Task: estimate the HSE06 hybrid DFT result for Ga2Mg3Se6 in R3.
Answer: calculated Eg 2.38 eV

Task: estimate the r2SCAN meta-GGA result for In3Pt5 in Cmmm.
Answer: calculated Eg 0.00 eV

Task: estimate the GW (G₀W₀@r2SCAN) result for clinocervantite (O2Sb).
Answer: calculated Eg 4.14 eV
In experiments on O2Sb (phase not stated), the optical gap is 2.95 eV (UV spectroscopy).

Task: estimate the r2SCAN+rVV10 result for C2H10Ce2F10N2 in C2/c.
Answer: calculated Eg 2.64 eV